Relaxed structures from a DFT study of an O vacancy near the interface of amorphous HfO2 on amorphous SiO2 (model 2)

They can include metastable forms and reference structures, such as a clean host or a free molecule. Learned potentials proposed many of the starting structures, and made any amorphous part.

A reaction's end (H2Hf40O149Si35), relaxed in r2SCAN:
226
Lattice="11 0 0 0 11 0 0 0 24.807" pbc="T T T"
O 3.116 1.673 0.019
Hf 7.72 1.773 0.316
O 4.967 9.384 0.444
O 7.246 8.024 0.493
O 2.434 9.897 0.464
Hf 1.397 0.729 0.678
O 0.749 7.685 0.687
O 8.713 3.34 1.046
Hf 6.637 4.505 1.099
O 5.319 6.162 1.151
Hf 8.61 9.274 1.295
O 4.533 3.839 1.445
Hf 10.528 4.207 1.487
Hf 4.512 1.86 1.633
O 0.285 2.216 1.633
Hf 3.364 5.545 1.639
O 8.229 0.23 1.718
Hf 5.405 8.031 1.839
O 6.52 2.282 2.004
O 3.373 7.75 1.958
O 1.548 4.494 2.16
Hf 1.55 8.7 2.156
O 0.646 10.66 2.233
O 9.896 8.525 2.5
O 2.739 1.252 2.6
O 7.382 5.286 2.672
O 6.836 9.229 2.835
O 5.108 0.323 2.915
O 10.236 5.493 3.002
Hf 7.067 0.378 3.363
Hf 0.668 1.396 3.535
O 1.153 7.242 3.566
O 3.257 5.651 3.681
O 5.412 7.215 3.912
Hf 1.256 5.165 4.029
Hf 10.119 7.314 4.036
O 2.286 9.647 4.15
Hf 3.607 0.202 4.33
O 0.009 3.207 4.362
Hf 7.192 5.54 4.564
O 7.553 1.797 4.693
O 10.197 0.768 4.768
O 8.25 7.314 4.821
O 7.897 10.155 4.911
O 5.514 4.442 5.003
Hf 6.472 8.614 5.009
O 1.967 1.342 5.062
O 4.444 1.909 5.077
O 4.984 10.003 5.245
O 10.734 8.903 5.262
O 8.148 4.095 5.406
Hf 4.256 6.021 5.418
O 10.982 5.993 5.499
Hf 9.447 2.599 5.66
O 2.406 4.537 5.671
Hf 6.171 2.683 5.96
Hf 1.668 8.989 5.965
O 6.261 6.682 6.139
Hf 9.481 10.367 6.124
O 3.058 7.515 6.189
Hf 2.891 2.739 6.256
O 2.838 10.452 6.817
O 6.056 0.92 7.041
O 6.383 8.946 7.037
O 8.926 1.082 7.1
O 10.045 3.791 7.232
O 4.542 3.152 7.259
Hf 0.085 5.559 7.393
O 8.968 8.925 7.542
O 0.349 10.162 7.468
Hf 4.884 10.263 7.514
O 4.381 5.705 7.622
O 7.172 3.273 7.736
O 0.995 7.566 7.729
Hf 7.495 7.359 7.75
O 1.841 2.224 7.853
O 9.383 6.408 8.05
O 1.826 5.079 8.284
Hf 2.978 6.874 8.32
Hf 1.73 0.229 8.663
Hf 7.319 1.253 8.709
O 3.958 8.666 8.748
Hf 5.332 4.171 8.811
O 6.993 5.554 8.792
Hf 10.531 8.624 8.767
Hf 8.718 4.298 8.907
O 3.658 0.522 9.036
O 6.106 10.601 9.115
O 7.185 8.075 9.517
O 8.845 2.432 9.641
Hf 1.495 3.438 9.578
O 10.7 4.562 9.57
O 5.897 2.375 9.704
O 0.561 1.545 9.811
O 3.513 3.533 9.902
O 1.688 9.566 10.004
O 10.247 10.052 10.194
O 8.057 0.163 10.388
O 3.006 6.783 10.361
O 10.707 7.456 10.431
O 5.182 5.306 10.519
Hf 4.475 1.321 10.782
O 8.624 5.417 10.761
Hf 3.515 8.727 10.799
Hf 6.607 9.606 10.791
Hf 9.852 1.023 10.852
H 1.427 5.267 10.857
Hf 6.788 6.48 10.945
O 4.665 10.335 11.221
O 5.347 7.978 11.26
Hf 10.531 5.53 11.393
H 1.885 3.543 11.538
Hf 3.426 4.954 11.565
O 2.794 1.449 11.814
O 7.946 8.07 11.83
Hf 0.251 9.049 11.756
O 9.986 3.381 11.924
O 5.978 1.295 12.149
O 0.4 0.352 12.238
O 2.169 9.014 12.618
O 8.657 1.354 12.717
O 4.73 3.954 12.758
O 6.529 5.908 12.827
O 0.289 7.102 12.775
Si 1.677 1.123 12.925
O 7.236 10.14 12.885
Si 7.127 0.775 13.072
Si 8.94 2.968 13.073
O 7.459 3.544 13.066
O 9.799 9.409 13.066
O 2.697 5.962 13.164
Si 8.304 8.867 13.168
Si 6.126 4.469 13.396
O 0.337 4.89 13.626
O 1.192 2.407 13.793
Si 1.266 6.257 13.791
O 2.381 0.179 14.048
Si 2.342 9.589 14.164
O 9.701 3.073 14.503
Si 0.27 3.498 14.506
O 7.934 8.136 14.539
O 6.917 1.063 14.631
O 3.7 8.937 14.708
O 6.059 4.453 15.02
O 1.103 9.25 15.17
O 1.297 6.74 15.345
O 8.321 5.742 15.654
O 5.923 9.871 15.74
Si 8.48 7.359 15.846
Si 6.078 0.462 15.861
O 4.588 1.103 15.963
O 0.767 3.897 15.983
O 10.004 7.796 16.025
Si 4.627 8.94 16.017
Si 0.59 8.011 16.096
Si 7.134 4.743 16.182
O 5.132 7.45 16.318
O 7.691 3.36 16.803
O 2.62 2.448 17.015
O 6.885 0.873 17.198
O 7.601 7.766 17.152
Si 4.064 1.837 17.32
O 3.798 9.479 17.291
Si 1.359 3.371 17.387
O 6.389 5.464 17.427
Si 6.173 7.047 17.497
O 0.91 8.228 17.674
Si 6.815 2.397 17.764
O 5.247 2.861 17.756
O 0.135 2.615 18.158
O 1.916 4.507 18.42
O 3.916 0.789 18.54
Si 3.591 10.228 18.71
O 5.568 7.451 18.904
Si 0.816 9.046 19.092
O 7.403 2.367 19.241
O 2.075 10.034 19.166
O 10.535 10.036 19.231
O 9.576 4.325 19.52
Si 10.568 3.027 19.626
O 4.549 9.645 19.862
Si 2.052 4.392 20.048
O 8.151 10.906 20.112
Si 5.204 8.235 20.252
Si 8.138 1.494 20.369
O 9.724 1.872 20.354
O 0.806 8.088 20.396
Si 9.46 9.999 20.444
O 0.873 3.374 20.53
O 3.497 3.842 20.518
O 7.828 6.207 20.507
O 9.033 8.459 20.491
O 1.834 5.809 20.742
Si 9.046 5.174 20.801
O 6.538 8.51 21.095
O 4.244 7.308 21.151
O 10.281 6.057 21.291
Si 7.891 7.656 21.253
Si 0.706 6.786 21.35
O 5.939 4.104 21.602
O 7.365 1.883 21.73
Si 4.358 3.941 21.886
O 10.027 10.402 21.903
O 8.544 4.185 21.98
Si 7.187 3.383 22.342
O 4.2 2.471 22.616
O 3.909 5.272 22.72
Si 4.292 6.876 22.716
O 8.226 7.518 22.834
O 0.944 7.061 22.915
O 3.882 10.741 23.211
O 5.777 6.965 23.317
O 3.471 8.072 23.486
Si 9.972 10.829 23.46
Si 4.23 1.259 23.672
O 8.839 0.941 23.775
O 0.398 0.472 23.859
O 6.882 3.236 23.928
Si 7.231 7.002 24.003
Si 3.691 9.476 24.284
Si 0.97 6.478 24.442
O 9.606 9.607 24.471
O 7.644 5.597 24.599
O 5.522 1.204 24.691
O 10.872 5.296 24.719
O 2.421 5.841 24.767

A reaction's end (H2Hf40O149Si35), relaxed in r2SCAN:
226
Lattice="11 0 0 0 11 0 0 0 24.807" pbc="T T T"
O 3.124 1.672 0.006
Hf 7.725 1.774 0.313
O 4.972 9.386 0.438
O 7.251 8.029 0.489
O 2.438 9.898 0.455
Hf 1.406 0.732 0.674
O 0.747 7.685 0.695
O 8.722 3.339 1.04
Hf 6.643 4.506 1.099
O 5.328 6.165 1.151
Hf 8.611 9.279 1.295
O 4.536 3.842 1.43
Hf 10.534 4.207 1.477
Hf 4.52 1.863 1.619
O 0.291 2.216 1.629
Hf 3.37 5.548 1.625
O 8.234 0.237 1.722
Hf 5.41 8.034 1.835
O 3.379 7.755 1.949
O 6.524 2.292 1.995
O 1.555 4.496 2.148
Hf 1.558 8.704 2.154
O 0.655 10.662 2.231
O 9.896 8.531 2.499
O 2.749 1.253 2.583
O 7.384 5.27 2.684
O 6.84 9.231 2.833
O 5.119 0.325 2.899
O 10.243 5.496 2.99
Hf 7.074 0.38 3.367
Hf 0.668 1.395 3.532
O 1.157 7.248 3.569
O 3.264 5.663 3.662
O 5.415 7.217 3.908
Hf 1.262 5.171 4.014
Hf 10.119 7.317 4.029
O 2.297 9.646 4.148
Hf 3.619 0.202 4.309
O 0.016 3.207 4.361
Hf 7.197 5.535 4.574
O 7.555 1.8 4.695
O 10.206 0.769 4.775
O 8.252 7.311 4.816
O 7.902 10.155 4.912
O 1.984 1.333 5.04
O 5.515 4.44 5.012
Hf 6.475 8.615 5.004
O 4.463 1.905 5.071
O 4.991 10.011 5.236
O 10.733 8.899 5.261
O 8.14 4.088 5.435
Hf 4.256 6.022 5.405
O 10.974 5.984 5.485
O 2.426 4.541 5.639
Hf 9.458 2.598 5.667
Hf 6.182 2.685 5.971
Hf 1.669 8.986 5.957
O 6.263 6.687 6.136
Hf 9.484 10.369 6.135
Hf 2.909 2.741 6.223
O 3.057 7.51 6.185
O 2.84 10.436 6.831
O 6.375 8.951 7.031
O 6.055 0.924 7.05
O 8.923 1.089 7.102
O 10.063 3.788 7.236
O 4.534 3.149 7.272
Hf 0.079 5.571 7.379
O 8.961 8.932 7.548
O 0.345 10.148 7.461
Hf 4.886 10.267 7.515
O 4.385 5.701 7.62
O 1.002 7.548 7.729
O 1.836 2.183 7.784
O 7.156 3.279 7.765
Hf 7.491 7.371 7.751
O 9.387 6.432 8.044
O 1.845 5.031 8.22
Hf 2.983 6.873 8.314
Hf 1.733 0.226 8.647
Hf 7.298 1.262 8.73
O 3.951 8.652 8.748
Hf 5.345 4.172 8.812
O 7.01 5.556 8.784
Hf 10.533 8.606 8.77
Hf 8.736 4.312 8.935
O 3.645 0.546 9.063
O 6.098 10.592 9.114
Hf 1.476 3.447 9.48
O 10.747 4.62 9.54
O 7.162 8.083 9.515
O 5.865 2.375 9.72
O 8.846 2.436 9.651
O 0.551 1.556 9.784
O 3.455 3.474 10.029
O 1.669 9.565 9.991
O 10.222 10.027 10.196
O 8.039 0.167 10.395
O 2.899 6.785 10.355
O 10.736 7.435 10.429
O 5.171 5.355 10.464
Hf 9.848 0.999 10.839
Hf 4.411 1.385 10.818
O 8.642 5.376 10.764
Hf 3.488 8.736 10.798
Hf 6.561 9.617 10.804
Hf 6.816 6.481 10.928
O 5.315 7.981 11.248
O 4.606 10.362 11.221
Hf 10.608 5.461 11.422
Hf 3.444 5.053 11.574
O 2.676 1.537 11.817
O 7.915 8.087 11.819
Hf 0.232 9.008 11.753
O 10.02 3.376 11.939
O 5.956 1.281 12.145
O 0.364 0.312 12.233
H 2.002 3.817 12.221
O 2.151 8.995 12.609
O 8.656 1.36 12.711
H 2.582 3.641 12.743
O 4.783 3.946 12.719
O 6.534 5.931 12.811
O 0.295 7.053 12.78
Si 1.617 1.092 12.944
O 7.232 10.148 12.892
O 7.47 3.558 13.006
Si 7.12 0.785 13.065
Si 8.941 2.975 13.063
O 9.792 9.365 13.075
O 2.749 6.08 13.187
Si 8.285 8.861 13.168
Si 6.149 4.48 13.369
O 0.412 4.854 13.675
Si 1.297 6.256 13.814
O 1.075 2.305 13.88
O 2.4 0.157 14.014
Si 2.346 9.568 14.151
O 9.649 3.125 14.516
O 7.91 8.128 14.537
O 6.912 1.086 14.622
Si 0.232 3.482 14.562
O 3.708 8.929 14.694
O 6.103 4.449 14.996
O 1.112 9.247 15.165
O 1.288 6.736 15.369
O 8.346 5.749 15.663
O 5.92 9.888 15.727
Si 8.48 7.369 15.846
Si 6.079 0.478 15.855
O 4.591 1.123 15.968
O 0.722 3.866 16.042
O 9.998 7.83 16.018
Si 4.631 8.947 16.006
Si 0.586 8.019 16.1
Si 7.156 4.744 16.173
O 5.137 7.459 16.312
O 7.707 3.365 16.811
O 2.637 2.471 17.036
O 6.896 0.879 17.19
O 7.601 7.77 17.154
Si 4.078 1.847 17.334
O 3.797 9.489 17.277
Si 1.355 3.353 17.432
O 6.39 5.463 17.406
Si 6.174 7.045 17.489
O 0.904 8.237 17.676
Si 6.835 2.399 17.768
O 5.266 2.863 17.775
O 0.161 2.567 18.218
O 3.926 0.788 18.545
O 1.892 4.507 18.453
Si 3.596 10.227 18.704
O 5.565 7.432 18.9
Si 0.818 9.053 19.095
O 7.434 2.36 19.241
O 2.081 10.037 19.163
O 10.54 10.044 19.238
O 9.595 4.307 19.537
Si 10.582 3.008 19.673
O 4.554 9.634 19.85
Si 2.05 4.395 20.078
O 8.153 10.902 20.128
Si 5.207 8.224 20.244
Si 8.143 1.49 20.387
O 9.73 1.863 20.406
O 0.811 8.09 20.394
Si 9.464 9.995 20.45
O 3.503 3.849 20.523
O 7.838 6.198 20.503
O 9.038 8.454 20.484
O 0.881 3.374 20.579
Si 9.056 5.168 20.807
O 1.841 5.813 20.772
O 4.25 7.301 21.15
O 6.543 8.5 21.084
Si 7.897 7.649 21.246
O 10.286 6.059 21.294
Si 0.706 6.796 21.358
O 5.947 4.113 21.601
O 7.353 1.885 21.736
Si 4.367 3.943 21.888
O 10.035 10.385 21.91
O 8.55 4.183 21.988
Si 7.189 3.387 22.347
O 4.214 2.468 22.608
O 3.919 5.27 22.728
Si 4.299 6.874 22.716
O 8.231 7.516 22.828
O 0.933 7.086 22.922
O 3.89 10.738 23.202
O 5.784 6.965 23.316
O 3.477 8.072 23.482
Si 9.978 10.828 23.461
Si 4.239 1.255 23.663
O 8.84 0.936 23.77
O 0.401 0.479 23.858
O 6.883 3.243 23.931
Si 7.239 7.004 24.002
Si 3.696 9.476 24.278
Si 0.967 6.487 24.442
O 9.616 9.609 24.477
O 7.655 5.602 24.605
O 5.532 1.2 24.682
O 10.874 5.3 24.71
O 2.421 5.851 24.758

A reaction's end (H2Hf40O149Si35), relaxed in r2SCAN:
226
Lattice="11 0 0 0 11 0 0 0 24.807" pbc="T T T"
O 3.116 1.673 0.018
Hf 7.72 1.773 0.315
O 4.967 9.383 0.443
O 7.246 8.024 0.493
O 2.434 9.897 0.463
Hf 1.398 0.729 0.677
O 0.749 7.685 0.687
O 8.714 3.339 1.046
Hf 6.637 4.505 1.1
O 5.32 6.162 1.152
Hf 8.61 9.274 1.294
O 4.533 3.839 1.445
Hf 10.528 4.206 1.487
Hf 4.512 1.86 1.633
O 0.285 2.215 1.633
Hf 3.364 5.545 1.639
O 8.229 0.23 1.718
Hf 5.405 8.031 1.839
O 6.52 2.282 2.004
O 3.374 7.749 1.958
O 1.549 4.494 2.159
Hf 1.55 8.7 2.155
O 0.646 10.66 2.232
O 9.895 8.524 2.5
O 2.739 1.252 2.6
O 7.383 5.285 2.673
O 6.836 9.229 2.835
O 5.108 0.323 2.914
O 10.237 5.493 3.002
Hf 7.067 0.378 3.363
Hf 0.668 1.395 3.535
O 1.153 7.242 3.566
O 3.258 5.651 3.681
O 5.413 7.215 3.913
Hf 1.256 5.165 4.028
Hf 10.12 7.314 4.036
O 2.287 9.647 4.15
Hf 3.608 0.202 4.33
O 0.008 3.206 4.361
Hf 7.193 5.539 4.565
O 7.553 1.796 4.693
O 10.198 0.768 4.769
O 8.251 7.314 4.823
O 7.898 10.155 4.911
O 5.515 4.442 5.003
Hf 6.473 8.614 5.009
O 1.967 1.342 5.062
O 4.444 1.909 5.077
O 4.986 10.003 5.245
O 10.735 8.902 5.262
O 8.148 4.095 5.407
Hf 4.257 6.021 5.418
O 10.982 5.992 5.498
Hf 9.448 2.598 5.66
O 2.405 4.537 5.671
Hf 6.172 2.683 5.96
Hf 1.669 8.989 5.964
O 6.262 6.682 6.14
Hf 9.481 10.366 6.125
O 3.058 7.515 6.189
Hf 2.892 2.739 6.256
O 2.84 10.452 6.816
O 6.056 0.921 7.041
O 6.385 8.947 7.036
O 8.926 1.081 7.1
O 10.047 3.789 7.232
O 4.543 3.152 7.259
Hf 0.085 5.558 7.392
O 8.971 8.923 7.544
O 0.351 10.164 7.467
Hf 4.885 10.263 7.513
O 4.38 5.705 7.622
O 7.173 3.273 7.736
O 0.995 7.565 7.729
Hf 7.496 7.359 7.75
O 1.841 2.224 7.854
O 9.38 6.402 8.047
O 1.826 5.078 8.285
Hf 2.978 6.873 8.32
Hf 1.731 0.23 8.663
Hf 7.319 1.254 8.709
O 3.958 8.666 8.748
Hf 5.332 4.171 8.811
O 6.992 5.554 8.792
Hf 10.535 8.627 8.768
Hf 8.718 4.299 8.907
O 3.658 0.522 9.036
O 6.107 10.6 9.114
O 7.185 8.074 9.516
O 8.846 2.432 9.64
Hf 1.495 3.439 9.579
O 10.7 4.562 9.571
O 5.897 2.375 9.704
O 0.562 1.545 9.812
O 3.513 3.532 9.903
O 1.686 9.564 10.001
O 10.246 10.053 10.196
O 8.056 0.164 10.39
O 3.006 6.783 10.36
O 10.706 7.457 10.431
O 5.182 5.306 10.52
Hf 4.475 1.321 10.782
O 8.623 5.416 10.761
Hf 3.515 8.727 10.797
Hf 6.607 9.606 10.79
Hf 9.852 1.025 10.853
H 1.426 5.268 10.857
Hf 6.788 6.48 10.945
O 4.666 10.335 11.22
O 5.346 7.979 11.259
Hf 10.531 5.531 11.393
H 1.886 3.544 11.539
Hf 3.426 4.955 11.565
O 2.794 1.448 11.814
O 7.945 8.071 11.83
Hf 0.25 9.05 11.758
O 9.985 3.379 11.924
O 0.4 0.351 12.239
O 5.977 1.296 12.151
O 2.17 9.015 12.618
O 8.656 1.353 12.718
O 4.73 3.954 12.758
O 6.529 5.909 12.827
O 0.289 7.102 12.775
Si 1.677 1.123 12.926
O 7.234 10.14 12.886
Si 7.126 0.775 13.073
Si 8.94 2.967 13.074
O 7.459 3.545 13.067
O 9.798 9.409 13.068
O 2.697 5.963 13.164
Si 8.303 8.867 13.168
Si 6.126 4.47 13.396
O 0.336 4.89 13.626
O 1.193 2.408 13.792
Si 1.265 6.257 13.792
O 2.381 0.179 14.049
Si 2.343 9.589 14.164
O 9.702 3.072 14.504
Si 0.27 3.498 14.506
O 7.933 8.136 14.539
O 6.917 1.063 14.632
O 3.7 8.937 14.708
O 6.059 4.455 15.021
O 1.103 9.25 15.17
O 1.297 6.74 15.345
O 8.321 5.742 15.654
O 5.923 9.871 15.741
Si 8.48 7.359 15.846
Si 6.078 0.462 15.862
O 4.588 1.103 15.963
O 0.768 3.896 15.983
O 10.004 7.796 16.024
Si 4.627 8.94 16.017
Si 0.59 8.011 16.096
Si 7.134 4.743 16.182
O 5.133 7.45 16.318
O 7.69 3.359 16.802
O 2.619 2.446 17.017
O 6.885 0.873 17.198
O 7.602 7.766 17.153
Si 4.065 1.837 17.321
O 3.798 9.478 17.292
Si 1.359 3.37 17.388
O 6.39 5.464 17.428
Si 6.174 7.047 17.497
O 0.909 8.228 17.674
Si 6.815 2.397 17.764
O 5.247 2.862 17.756
O 0.134 2.616 18.158
O 1.916 4.507 18.419
O 3.919 0.788 18.541
Si 3.591 10.228 18.711
O 5.568 7.452 18.904
Si 0.815 9.047 19.092
O 7.404 2.368 19.241
O 2.074 10.037 19.164
O 10.534 10.036 19.231
O 9.575 4.325 19.52
Si 10.567 3.027 19.627
O 4.545 9.643 19.864
Si 2.052 4.392 20.047
O 8.15 10.907 20.113
Si 5.203 8.234 20.253
Si 8.138 1.495 20.369
O 9.724 1.873 20.355
O 0.806 8.089 20.396
Si 9.46 10 20.444
O 0.873 3.375 20.53
O 3.497 3.843 20.518
O 7.827 6.207 20.507
O 9.032 8.46 20.491
O 1.834 5.81 20.741
Si 9.046 5.175 20.801
O 6.537 8.51 21.096
O 4.245 7.305 21.151
O 10.281 6.059 21.29
Si 0.706 6.787 21.35
Si 7.89 7.656 21.253
O 5.938 4.105 21.602
O 7.364 1.884 21.73
Si 4.357 3.941 21.886
O 10.027 10.401 21.903
O 8.543 4.186 21.98
Si 7.187 3.384 22.343
O 4.2 2.47 22.615
O 3.908 5.271 22.721
Si 4.292 6.875 22.716
O 8.225 7.518 22.834
O 0.944 7.06 22.915
O 3.883 10.741 23.211
O 5.777 6.963 23.318
O 3.471 8.072 23.485
Si 9.972 10.829 23.459
Si 4.23 1.258 23.672
O 8.839 0.94 23.774
O 0.397 0.473 23.859
O 6.882 3.236 23.928
Si 7.232 7.001 24.003
Si 3.691 9.476 24.283
Si 0.97 6.478 24.442
O 9.607 9.607 24.471
O 7.645 5.597 24.601
O 5.523 1.204 24.69
O 10.872 5.295 24.719
O 2.422 5.841 24.767

A reaction's end (Hf40O149Si35), relaxed in r2SCAN:
224
Lattice="11 0 0 0 11 0 0 0 24.807" pbc="T T T"
O 3.121 1.674 0.009
Hf 7.723 1.775 0.317
O 4.97 9.383 0.437
O 7.252 8.029 0.49
O 2.437 9.898 0.457
Hf 1.405 0.732 0.677
O 0.746 7.687 0.694
O 8.72 3.341 1.041
Hf 6.64 4.509 1.097
O 5.324 6.167 1.149
Hf 8.613 9.277 1.297
O 4.535 3.844 1.43
Hf 10.534 4.208 1.477
Hf 4.519 1.865 1.621
O 0.289 2.216 1.633
Hf 3.366 5.549 1.627
O 8.232 0.234 1.724
Hf 5.408 8.034 1.835
O 6.522 2.293 1.998
O 3.377 7.754 1.953
O 1.553 4.495 2.151
Hf 1.555 8.701 2.157
O 0.655 10.661 2.235
O 9.896 8.527 2.502
O 2.748 1.253 2.585
O 7.383 5.276 2.678
O 6.839 9.227 2.835
O 5.117 0.321 2.895
O 10.241 5.489 2.996
Hf 7.071 0.374 3.37
Hf 0.668 1.394 3.535
O 1.155 7.243 3.569
O 3.262 5.658 3.667
O 5.412 7.214 3.91
Hf 1.261 5.165 4.02
Hf 10.118 7.311 4.032
O 2.298 9.637 4.153
Hf 3.619 0.196 4.306
O 0.02 3.204 4.371
Hf 7.195 5.531 4.571
O 7.556 1.792 4.697
O 10.203 0.768 4.774
O 8.25 7.307 4.818
O 7.9 10.15 4.915
O 1.984 1.323 5.043
O 5.515 4.434 5.009
Hf 6.472 8.61 5.007
O 4.463 1.896 5.071
O 4.99 10.008 5.236
O 10.732 8.892 5.263
O 8.141 4.084 5.427
Hf 4.255 6.015 5.41
O 10.978 5.983 5.493
O 2.424 4.536 5.649
Hf 9.456 2.596 5.671
Hf 6.182 2.679 5.97
Hf 1.669 8.974 5.961
O 6.263 6.677 6.137
Hf 9.485 10.365 6.132
Hf 2.907 2.732 6.228
O 3.058 7.5 6.197
O 2.838 10.421 6.84
O 6.361 8.938 7.036
O 6.054 0.915 7.051
O 8.926 1.083 7.105
O 10.053 3.791 7.241
O 4.539 3.146 7.265
Hf 0.084 5.562 7.389
O 8.944 8.934 7.541
O 0.343 10.132 7.463
Hf 4.883 10.261 7.519
O 4.386 5.697 7.625
O 1.007 7.543 7.738
O 1.845 2.171 7.789
O 7.161 3.27 7.763
Hf 7.488 7.364 7.751
O 9.403 6.45 8.056
O 1.844 5.026 8.241
Hf 2.982 6.86 8.329
Hf 1.728 0.216 8.646
Hf 7.305 1.252 8.726
Hf 5.346 4.166 8.807
O 7.019 5.551 8.786
O 3.95 8.637 8.765
Hf 10.514 8.584 8.759
Hf 8.741 4.302 8.948
O 3.642 0.542 9.065
O 6.09 10.592 9.121
Hf 1.482 3.435 9.512
O 7.162 8.079 9.515
O 10.75 4.603 9.552
O 5.875 2.368 9.72
O 8.844 2.428 9.658
O 0.545 1.55 9.773
O 3.491 3.495 9.978
O 1.69 9.566 10.015
O 10.241 10.026 10.182
O 8.046 0.15 10.388
O 2.917 6.754 10.389
O 10.74 7.433 10.425
O 5.177 5.353 10.463
Hf 9.855 0.99 10.839
Hf 4.421 1.385 10.806
O 8.647 5.375 10.769
Hf 3.501 8.726 10.815
Hf 6.565 9.614 10.804
Hf 6.826 6.474 10.93
O 4.598 10.364 11.23
O 5.329 7.982 11.261
Hf 10.623 5.44 11.441
Hf 3.449 5.009 11.555
Hf 0.256 9.002 11.729
O 2.686 1.681 11.791
O 7.926 8.08 11.818
O 10.006 3.385 11.948
O 5.955 1.278 12.144
O 0.386 0.38 12.227
O 2.165 8.998 12.616
O 8.653 1.356 12.705
O 4.742 3.926 12.714
O 6.509 5.903 12.803
O 0.338 7.066 12.755
Si 1.642 1.179 12.914
O 7.238 10.146 12.886
O 7.455 3.54 13.034
O 9.809 9.385 13.044
Si 7.12 0.782 13.063
Si 8.936 2.967 13.072
O 2.735 5.949 13.2
Si 8.306 8.869 13.154
Si 6.122 4.458 13.37
O 0.336 4.899 13.687
Si 1.298 6.251 13.809
O 1.15 2.406 13.855
O 2.42 0.202 13.959
Si 2.345 9.617 14.14
O 9.665 3.087 14.518
O 7.933 8.141 14.525
O 6.912 1.084 14.62
Si 0.234 3.508 14.557
O 3.701 8.975 14.7
O 6.067 4.445 14.996
O 1.108 9.298 15.157
O 1.323 6.782 15.345
O 8.324 5.751 15.639
O 5.925 9.895 15.737
Si 8.487 7.368 15.831
Si 6.081 0.486 15.857
O 4.591 1.128 15.969
O 0.723 3.899 16.037
O 10.013 7.812 16
Si 4.626 8.968 16.01
Si 0.597 8.051 16.081
Si 7.133 4.752 16.163
O 5.131 7.477 16.306
O 7.694 3.379 16.803
O 2.631 2.48 17.023
O 7.608 7.774 17.137
O 6.895 0.892 17.19
Si 4.072 1.858 17.33
O 3.797 9.501 17.287
Si 1.356 3.371 17.422
O 6.377 5.479 17.396
Si 6.175 7.062 17.478
O 0.907 8.267 17.66
Si 6.828 2.412 17.767
O 5.259 2.874 17.773
O 0.159 2.585 18.204
O 1.9 4.516 18.449
O 3.916 0.804 18.546
Si 3.596 10.242 18.711
O 5.577 7.459 18.891
Si 0.819 9.063 19.09
O 7.429 2.373 19.239
O 2.083 10.044 19.175
O 10.54 10.053 19.238
O 9.592 4.316 19.533
Si 10.581 3.018 19.662
O 4.56 9.652 19.855
Si 2.052 4.4 20.075
O 8.153 10.91 20.12
Si 5.213 8.239 20.242
Si 8.143 1.498 20.38
O 9.73 1.871 20.392
O 0.809 8.088 20.382
Si 9.463 10.003 20.448
O 3.503 3.851 20.523
O 7.837 6.206 20.503
O 9.04 8.461 20.484
O 0.88 3.38 20.57
Si 9.055 5.174 20.805
O 1.842 5.817 20.771
O 4.255 7.31 21.142
O 6.547 8.511 21.086
Si 7.899 7.656 21.247
O 10.286 6.064 21.293
Si 0.706 6.8 21.354
O 5.947 4.114 21.603
O 7.357 1.889 21.733
Si 4.367 3.947 21.888
O 10.03 10.394 21.91
O 8.55 4.188 21.986
Si 7.191 3.389 22.347
O 4.211 2.474 22.612
O 3.92 5.278 22.723
Si 4.3 6.882 22.709
O 8.233 7.522 22.829
O 0.933 7.089 22.919
O 3.888 10.742 23.204
O 5.784 6.975 23.313
O 3.474 8.076 23.475
Si 9.975 10.831 23.463
Si 4.236 1.259 23.665
O 8.838 0.938 23.774
O 0.399 0.48 23.86
O 6.885 3.241 23.931
Si 7.238 7.008 24
Si 3.693 9.478 24.277
Si 0.967 6.489 24.44
O 9.615 9.61 24.478
O 7.649 5.603 24.599
O 5.529 1.204 24.684
O 10.873 5.302 24.711
O 2.42 5.852 24.758
